Calculated properties

* K2HCl [P4/mmm], temperature: 600, doping: 21: a constant relaxation time in r2SCAN with spin-orbit coupling S (n-type, 10²¹ cm⁻³, 600 K, constant τ) -88 μV K⁻¹, thermopower at 600 K for hole doping of 10²¹ cm⁻³ within the constant scattering time approximation 227 μV K⁻¹
* Ba2TiSnO6 [Fm-3m], temperature: 600, bands: hse06, doping: 21: Boltzmann transport at a constant relaxation time (r2SCAN's bands fitted to HSE06's, with spin-orbit coupling) S (n-type, 10²¹ cm⁻³, 600 K, constant τ) -230 μV K⁻¹, conductivity effective mass m*c at 600 K for an electron concentration of 10²¹ cm⁻³ 2.22 m_0, electron complexity factor at 600 K and n = 10²¹ cm⁻³ 4.6, power factor S²σ at optimal electron doping at 600 K for a relaxation time of 10 fs 66.8 μW/(cm K²), doping-optimised n-type power factor along the most favourable axis at 600 K for a 10 fs scattering time 66.8 μW/(cm K²), n-type power factor anisotropy at 600 K (best-axis peak over worst-axis value at the same doping) 1.0
* CaCl2-type platinum(IV) oxide, temperature: 600, doping: 21: a constant relaxation time in r2SCAN S (n-type, 10²¹ cm⁻³, 600 K, constant τ) -237 μV K⁻¹, thermopower at 600 K for hole doping of 10²¹ cm⁻³ within the constant scattering time approximation 226 μV K⁻¹
* HfSeS [P3m1], temperature: 600, doping: 21: a constant relaxation time in r2SCAN with spin-orbit coupling S (n-type, 10²¹ cm⁻³, 600 K, constant τ) -134 μV K⁻¹, thermopower at 600 K for hole doping of 10²¹ cm⁻³ within the constant scattering time approximation 77 μV K⁻¹
* CuNbN2 [R-3m], temperature: 600, bands: hse06, doping: 21: Boltzmann transport at a constant relaxation time (r2SCAN's bands fitted to HSE06's, with spin-orbit coupling) S (n-type, 10²¹ cm⁻³, 600 K, constant τ) -95 μV K⁻¹, conductivity effective mass m*c at 600 K for an electron concentration of 10²¹ cm⁻³ 0.57 m_0, electron complexity factor at 600 K and n = 10²¹ cm⁻³ 5.1, power factor S²σ at optimal electron doping at 600 K for a relaxation time of 10 fs 44.5 μW/(cm K²), doping-optimised n-type power factor along the most favourable axis at 600 K for a 10 fs scattering time 48.9 μW/(cm K²), n-type power factor anisotropy at 600 K (best-axis peak over worst-axis value at the same doping) 1.4
* Tl3VSe4 [I-43m], temperature: 600, doping: 21: a constant relaxation time in r2SCAN with spin-orbit coupling S (n-type, 10²¹ cm⁻³, 600 K, constant τ) -200 μV K⁻¹, thermopower at 600 K for hole doping of 10²¹ cm⁻³ within the constant scattering time approximation 186 μV K⁻¹
* barium indium tantalate [Fm-3m], temperature: 600, bands: hse06, doping: 21: Boltzmann transport at a constant relaxation time (r2SCAN's bands fitted to HSE06's, with spin-orbit coupling) S (n-type, 10²¹ cm⁻³, 600 K, constant τ) -242 μV K⁻¹, conductivity effective mass m*c at 600 K for an electron concentration of 10²¹ cm⁻³ 4.10 m_0, electron complexity factor at 600 K and n = 10²¹ cm⁻³ 2.2, power factor S²σ at optimal electron doping at 600 K for a relaxation time of 10 fs 40.3 μW/(cm K²), doping-optimised n-type power factor along the most favourable axis at 600 K for a 10 fs scattering time 40.3 μW/(cm K²), n-type power factor anisotropy at 600 K (best-axis peak over worst-axis value at the same doping) 1.0
* dipotassium diselenide [P63/mmc], temperature: 600, doping: 21: a constant relaxation time in r2SCAN with spin-orbit coupling S (n-type, 10²¹ cm⁻³, 600 K, constant τ) -57 μV K⁻¹, thermopower at 600 K for hole doping of 10²¹ cm⁻³ within the constant scattering time approximation 104 μV K⁻¹